MACE-MPA-0 (machine-learned potential) gives CoGe4 (space group Ccce, No. 68) (remark: doubtful) a Hill shear modulus of 53.26 GPa, an E_Hill of 135.6 GPa, a highest Γ-point phonon frequency of the simulation cell of 240.5 cm^-1, a Poisson's ratio (Hill) of 0.273, a longitudinal sound velocity vl (polycrystalline) of 4.986 km s⁻¹ and a transverse acoustic velocity vT in polycrystalline form of 2.787 km s⁻¹. DFT (r2SCAN) gives In4PAs3 (space group P-4m2) a calculated Eg^dir of 0.297 eV.